Calculated properties

orthorhombic YMoN3 (space group Ama2, No. 40), p-type conduction | HSE06 with spin–orbit coupling | thermoelectric power (TEP) at 900 K with doping of 1e+18 per cubic centimetre: 782 μV/K | thermoelectric power (TEP) at 900 K with doping of 1e+19 per cubic centimetre: 584 μV/K | thermoelectric power (TEP) at 900 K with doping of 1e+20 per cubic centimetre: 386 μV/K | thermoelectric power (TEP) at 900 K with doping of 1e+21 per cubic centimetre: 188 μV/K
hexagonal CaZnPb (space group P6_3mc, No. 186), p-type conduction | r2SCAN with spin–orbit coupling (remark: The undoped crystal's own electrons and holes change the coefficient by 10 μV/K or more up to 10²⁰ per cm³ at 300 K, up to 10²⁰ at 600 K and up to 10²¹ at 900 K, and the second set's often at heavier doping and lower temperature too. Those values, of which some even have their sign reversed, hang on the overlap, and on giving electrons and holes the same relaxation time. r2SCAN can close a real gap. HSE06 gives these bands no gap) | thermoelectric power (TEP) at 900 K with doping of 1e+18 per cubic centimetre: -66 μV/K | thermoelectric power (TEP) at 900 K with doping of 1e+19 per cubic centimetre: -66 μV/K | thermoelectric power (TEP) at 900 K with doping of 1e+20 per cubic centimetre: -60 μV/K | thermoelectric power (TEP) at 900 K with doping of 1e+21 per cubic centimetre: 34 μV/K
tetragonal Bi2O2S (space group I4/mmm, No. 139), negative charge carriers (e⁻) | r2SCAN with spin–orbit coupling (remark: The undoped crystal's own electrons and holes change the coefficient by 10 μV/K or more up to 10¹⁸ per cm³ at 900 K, and the second set's often at heavier doping and lower temperature too. Those values hang on the gap, and on giving electrons and holes the same relaxation time. r2SCAN usually makes a gap too narrow. HSE06 gives these bands a gap of 1.27 eV) | thermoelectric power (TEP) at 900 K with doping of 1e+18 per cubic centimetre: -376 μV/K | thermoelectric power (TEP) at 900 K with doping of 1e+19 per cubic centimetre: -281 μV/K | thermoelectric power (TEP) at 900 K with doping of 1e+20 per cubic centimetre: -139 μV/K
orthorhombic BaCuScTeSe2 (space group Cmcm, No. 63), negative charge carriers (e⁻) | HSE06 with spin–orbit coupling | thermoelectric power (TEP) at 900 K with doping of 1e+18 per cubic centimetre: -539 μV/K | thermoelectric power (TEP) at 900 K with doping of 1e+19 per cubic centimetre: -400 μV/K | thermoelectric power (TEP) at 900 K with doping of 1e+20 per cubic centimetre: -212 μV/K | thermoelectric power (TEP) at 900 K with doping of 1e+21 per cubic centimetre: -77 μV/K
monoclinic AsSe2 (space group C2/m, No. 12), p-type conduction | r2SCAN with spin–orbit coupling (remark: The undoped crystal's own electrons and holes change the coefficient by 10 μV/K or more up to 10¹⁹ per cm³ at 900 K, and the second set's often at heavier doping and lower temperature too. Those values hang on the gap, and on giving electrons and holes the same relaxation time. r2SCAN usually makes a gap too narrow. HSE06 gives these bands a gap of 1.08 eV) | thermoelectric power (TEP) at 900 K with doping of 1e+18 per cubic centimetre: 152 μV/K | thermoelectric power (TEP) at 900 K with doping of 1e+19 per cubic centimetre: 489 μV/K | thermoelectric power (TEP) at 900 K with doping of 1e+20 per cubic centimetre: 323 μV/K | thermoelectric power (TEP) at 900 K with doping of 1e+21 per cubic centimetre: 141 μV/K
rhombohedral NaCu3Te2 (space group R-3m, No. 166), negative charge carriers (e⁻) | r2SCAN with spin–orbit coupling (remark: The undoped crystal's own electrons and holes change the coefficient by 10 μV/K or more up to 10¹⁸ per cm³ at 600 K and up to 10¹⁹ at 900 K, and the second set's often at heavier doping and lower temperature too. Those values hang on the gap, and on giving electrons and holes the same relaxation time. r2SCAN usually makes a gap too narrow. HSE06 gives these bands a gap of 0.79 eV) | thermoelectric power (TEP) at 900 K with doping of 1e+18 per cubic centimetre: -242 μV/K | thermoelectric power (TEP) at 900 K with doping of 1e+19 per cubic centimetre: -266 μV/K | thermoelectric power (TEP) at 900 K with doping of 1e+20 per cubic centimetre: -194 μV/K
Ba(OH)I (space group Pnma), electrons | HSE06 with spin–orbit coupling | thermoelectric power (TEP) at 900 K with doping of 1e+18 per cubic centimetre: -600 μV/K | thermoelectric power (TEP) at 900 K with doping of 1e+19 per cubic centimetre: -404 μV/K | thermoelectric power (TEP) at 900 K with doping of 1e+20 per cubic centimetre: -224 μV/K | thermoelectric power (TEP) at 900 K with doping of 1e+21 per cubic centimetre: -87 μV/K
Ti2TlC MAX phase, negative charge carriers (e⁻) | HSE06 with spin–orbit coupling | thermoelectric power (TEP) at 900 K with doping of 1e+18 per cubic centimetre: 24 μV/K | thermoelectric power (TEP) at 900 K with doping of 1e+19 per cubic centimetre: 24 μV/K | thermoelectric power (TEP) at 900 K with doping of 1e+20 per cubic centimetre: 24 μV/K | thermoelectric power (TEP) at 900 K with doping of 1e+21 per cubic centimetre: 23 μV/K
tetragonal Ta9VO25 (space group I-4, No. 82), p-type conduction | HSE06 with spin–orbit coupling (remark: The holes are so heavy that they may hop rather than move in bands, which the calculation assumes) | thermoelectric power (TEP) at 900 K with doping of 1e+18 per cubic centimetre: 830 μV/K | thermoelectric power (TEP) at 900 K with doping of 1e+19 per cubic centimetre: 631 μV/K | thermoelectric power (TEP) at 900 K with doping of 1e+20 per cubic centimetre: 434 μV/K | thermoelectric power (TEP) at 900 K with doping of 1e+21 per cubic centimetre: 240 μV/K
orthorhombic K2AgP (space group Cmcm, No. 63), p-type conduction | HSE06 with spin–orbit coupling | thermoelectric power (TEP) at 900 K with doping of 1e+18 per cubic centimetre: 812 μV/K | thermoelectric power (TEP) at 900 K with doping of 1e+19 per cubic centimetre: 614 μV/K | thermoelectric power (TEP) at 900 K with doping of 1e+20 per cubic centimetre: 417 μV/K | thermoelectric power (TEP) at 900 K with doping of 1e+21 per cubic centimetre: 224 μV/K
LaInOSe2 (space group P4/nmm), electrons | r2SCAN with spin–orbit coupling (remark: The undoped crystal's own electrons and holes change the coefficient by 10 μV/K or more up to 10¹⁸ per cm³ at 900 K, and the second set's often at heavier doping and lower temperature too. Those values hang on the gap, and on giving electrons and holes the same relaxation time. r2SCAN usually makes a gap too narrow. HSE06 gives these bands a gap of 1.59 eV) | thermoelectric power (TEP) at 900 K with doping of 1e+18 per cubic centimetre: -618 μV/K | thermoelectric power (TEP) at 900 K with doping of 1e+19 per cubic centimetre: -476 μV/K | thermoelectric power (TEP) at 900 K with doping of 1e+20 per cubic centimetre: -286 μV/K | thermoelectric power (TEP) at 900 K with doping of 1e+21 per cubic centimetre: -144 μV/K
monoclinic C3H5LiO2 (space group P2_1/c, No. 14), negative charge carriers (e⁻) | HSE06 with spin–orbit coupling | thermoelectric power (TEP) at 900 K with doping of 1e+18 per cubic centimetre: -768 μV/K | thermoelectric power (TEP) at 900 K with doping of 1e+19 per cubic centimetre: -569 μV/K | thermoelectric power (TEP) at 900 K with doping of 1e+20 per cubic centimetre: -372 μV/K | thermoelectric power (TEP) at 900 K with doping of 1e+21 per cubic centimetre: -181 μV/K
tetragonal BaScSe2F (space group P4/mmm, No. 123), negative charge carriers (e⁻) | HSE06 with spin–orbit coupling | thermoelectric power (TEP) at 900 K with doping of 1e+18 per cubic centimetre: -561 μV/K | thermoelectric power (TEP) at 900 K with doping of 1e+19 per cubic centimetre: -364 μV/K | thermoelectric power (TEP) at 900 K with doping of 1e+20 per cubic centimetre: -182 μV/K
CdI2-type MgI2 (space group P-3m1), holes | r2SCAN with spin–orbit coupling | thermoelectric power (TEP) at 900 K with doping of 1e+18 per cubic centimetre: 728 μV/K | thermoelectric power (TEP) at 900 K with doping of 1e+19 per cubic centimetre: 530 μV/K | thermoelectric power (TEP) at 900 K with doping of 1e+20 per cubic centimetre: 334 μV/K | thermoelectric power (TEP) at 900 K with doping of 1e+21 per cubic centimetre: 152 μV/K
tetragonal Cu2MgSnS4 (space group I-42m, No. 121), p-type conduction | HSE06 with spin–orbit coupling | thermoelectric power (TEP) at 900 K with doping of 1e+18 per cubic centimetre: 759 μV/K | thermoelectric power (TEP) at 900 K with doping of 1e+19 per cubic centimetre: 561 μV/K | thermoelectric power (TEP) at 900 K with doping of 1e+20 per cubic centimetre: 364 μV/K | thermoelectric power (TEP) at 900 K with doping of 1e+21 per cubic centimetre: 180 μV/K
orthorhombic Cd2ZnO3 (space group Imm2, No. 44), negative charge carriers (e⁻) | HSE06 with spin–orbit coupling | thermoelectric power (TEP) at 900 K with doping of 1e+18 per cubic centimetre: -424 μV/K | thermoelectric power (TEP) at 900 K with doping of 1e+19 per cubic centimetre: -233 μV/K | thermoelectric power (TEP) at 900 K with doping of 1e+20 per cubic centimetre: -87 μV/K
monoclinic Sr4Bi2O (space group P2_1/m, No. 11), negative charge carriers (e⁻) | r2SCAN with spin–orbit coupling (remark: The undoped crystal's own electrons and holes change the coefficient by 10 μV/K or more up to 10¹⁸ per cm³ at 600 K and up to 10¹⁹ at 900 K, and the second set's often at heavier doping and lower temperature too. Those values hang on the gap, and on giving electrons and holes the same relaxation time. r2SCAN usually makes a gap too narrow. HSE06 gives these bands a gap of 0.14 eV) | thermoelectric power (TEP) at 900 K with doping of 1e+18 per cubic centimetre: -114 μV/K | thermoelectric power (TEP) at 900 K with doping of 1e+19 per cubic centimetre: -164 μV/K | thermoelectric power (TEP) at 900 K with doping of 1e+20 per cubic centimetre: -122 μV/K
orthorhombic Sb2O2(SO4) (space group P2_12_12, No. 18), negative charge carriers (e⁻) | r2SCAN with spin–orbit coupling | thermoelectric power (TEP) at 900 K with doping of 1e+18 per cubic centimetre: -769 μV/K | thermoelectric power (TEP) at 900 K with doping of 1e+19 per cubic centimetre: -571 μV/K | thermoelectric power (TEP) at 900 K with doping of 1e+20 per cubic centimetre: -374 μV/K | thermoelectric power (TEP) at 900 K with doping of 1e+21 per cubic centimetre: -187 μV/K
Nb9VO25 (space group I-4), holes | r2SCAN with spin–orbit coupling (remark: The holes are so heavy that they may hop rather than move in bands, which the calculation assumes) | thermoelectric power (TEP) at 900 K with doping of 1e+18 per cubic centimetre: 792 μV/K | thermoelectric power (TEP) at 900 K with doping of 1e+19 per cubic centimetre: 593 μV/K | thermoelectric power (TEP) at 900 K with doping of 1e+20 per cubic centimetre: 395 μV/K | thermoelectric power (TEP) at 900 K with doping of 1e+21 per cubic centimetre: 203 μV/K
orthorhombic Ca3Te2Se (space group Immm, No. 71), p-type conduction | r2SCAN with spin–orbit coupling | thermoelectric power (TEP) at 900 K with doping of 1e+18 per cubic centimetre: 584 μV/K | thermoelectric power (TEP) at 900 K with doping of 1e+19 per cubic centimetre: 388 μV/K | thermoelectric power (TEP) at 900 K with doping of 1e+20 per cubic centimetre: 209 μV/K | thermoelectric power (TEP) at 900 K with doping of 1e+21 per cubic centimetre: 79 μV/K
orthorhombic LaGaOSe2 (space group Pca2_1, No. 29), p-type conduction | HSE06 with spin–orbit coupling | thermoelectric power (TEP) at 900 K with doping of 1e+18 per cubic centimetre: 626 μV/K | thermoelectric power (TEP) at 900 K with doping of 1e+19 per cubic centimetre: 429 μV/K | thermoelectric power (TEP) at 900 K with doping of 1e+20 per cubic centimetre: 245 μV/K | thermoelectric power (TEP) at 900 K with doping of 1e+21 per cubic centimetre: 117 μV/K
layered LiCoO2 (space group R-3m), electrons | r2SCAN+U with spin–orbit coupling | thermoelectric power (TEP) at 900 K with doping of 1e+18 per cubic centimetre: -880 μV/K | thermoelectric power (TEP) at 900 K with doping of 1e+19 per cubic centimetre: -682 μV/K | thermoelectric power (TEP) at 900 K with doping of 1e+20 per cubic centimetre: -484 μV/K | thermoelectric power (TEP) at 900 K with doping of 1e+21 per cubic centimetre: -289 μV/K
triclinic Bi4V2O11 (space group P-1, No. 2), p-type conduction | r2SCAN with spin–orbit coupling | thermoelectric power (TEP) at 900 K with doping of 1e+18 per cubic centimetre: 780 μV/K | thermoelectric power (TEP) at 900 K with doping of 1e+19 per cubic centimetre: 582 μV/K | thermoelectric power (TEP) at 900 K with doping of 1e+20 per cubic centimetre: 384 μV/K | thermoelectric power (TEP) at 900 K with doping of 1e+21 per cubic centimetre: 188 μV/K
trigonal Sr3Sc2TeO9 (space group P-3m1, No. 164), negative charge carriers (e⁻) | r2SCAN with spin–orbit coupling | thermoelectric power (TEP) at 900 K with doping of 1e+18 per cubic centimetre: -764 μV/K | thermoelectric power (TEP) at 900 K with doping of 1e+19 per cubic centimetre: -566 μV/K | thermoelectric power (TEP) at 900 K with doping of 1e+20 per cubic centimetre: -368 μV/K | thermoelectric power (TEP) at 900 K with doping of 1e+21 per cubic centimetre: -170 μV/K